{"formula": "Cu3AsS3.583Se0.417", "sg": "I-42m", "case": "random alloy", "xc": "r2SCAN", "mean first-shell distance R for Cu–S pairs [Å]": 2.28, "mean first-shell distance R for Cu–Se pairs [Å]": 2.40, "mean first-shell distance R for As–S pairs [Å]": 2.27, "mean first-shell distance R for As–Se pairs [Å]": 2.39}
{"formula": "B1 AlN", "case": "nitrogen-site carbon, at the defect's most favorable μ limit", "xc": "r2SCAN with HSE06 band edges", "remark": "further charges may be stable", "E_form at the VBM (q = 0) [eV]": 2.32, "E_form at the VBM (q = -1) [eV]": 3.40}
{"formula": "BaHfN2", "sg": "P4/nmm", "case": "(001) surface, ending in Ba over N, from the bulk band edges", "xc": "HSE06", "E_vac − E_CBM [eV]": 0.12}
{"formula": "Y₄ScRh₅", "sg": "P4/mmm, #123", "case": "(110) face, terminated by Y₄ScRh₅ over Y₄ScRh₅", "xc": "r2SCAN", "half the trace of the surface stress tensor (tensile positive) [N/m]": 2.8}
{"formula": "NaY(BH₄)₄", "sg": "C222₁, #20", "case": "(110) face, terminated by Na over 3 H, from the bulk band edges", "xc": "r2SCAN", "E_vac − E_CBM [eV]": 1.70}
{"formula": "AsS₂", "sg": "P1̄, #2", "case": "(010) face, terminated by S over S and As", "xc": "r2SCAN+rVV10", "surface formation energy [J m-2]": 0.12}
{"formula": "4H-SiC", "sg": "P6₃mc, #186", "case": "pair made of silicon-site beryllium and a fluorine interstitial", "xc": "HSE06", "remark": "the host may rearrange around Be_Si–F_i(+1); Be_Si–F_i can rearrange into a lower defect", "pairing energy for (Be_{Si}–Fᵢ)⁺¹ formed from Be_{Si}⁰ + Fᵢ⁺¹ (positive if bound) [eV]": 2.66}
{"formula": "Mg₂VO₄", "sg": "I4₁/amd, #141", "case": "(110) face, terminated by a half layer of Mg₂O₄ over V", "xc": "r2SCAN+U", "height of occupied surface states above the valence-band maximum (VBM) [eV]": 0.12, "half the trace of the surface stress tensor (tensile positive) [N/m]": -0.1}
{"formula": "In₂Ti₂O₇", "sg": "C2/m, #12", "case": "indium-site tin, at the defect's most favorable μ limit", "xc": "r2SCAN with HSE06 band edges", "remark": "further charges may be stable", "formation energy with the Fermi level at midgap [eV]": -0.65}
{"formula": "Cs₃Cr₂Cl₉", "sg": "P6₃/mmc, #194", "case": "(0001) face, terminated by Cs over 3 Cl, from the bulk band edges", "xc": "HSE06", "E_vac − E_CBM [eV]": 3.43}
{"formula": "Sr2MnWO6", "sg": "P21/c", "case": "(010) surface, ending in O over O, from the bulk band edges", "xc": "HSE06", "E_vac − E_CBM [eV]": 2.82}
{"formula": "ferroelectric orthorhombic HfO₂", "case": "pair made of hafnium-site titanium and a hafnium vacancy defect", "xc": "HSE06", "remark": "the host may rearrange around Ti_Hf–v_Hf(0); Ti_Hf–v_Hf can rearrange into a lower defect; v_Hf(0) can rearrange into a lower defect; the host may rearrange around v_Hf(0); v_Hf can rearrange into a lower defect", "pairing energy for (Ti_{Hf}–Vac_{Hf})⁰ formed from Ti_{Hf}⁰ + Vac_{Hf}⁰ (positive if bound) [eV]": 0.51}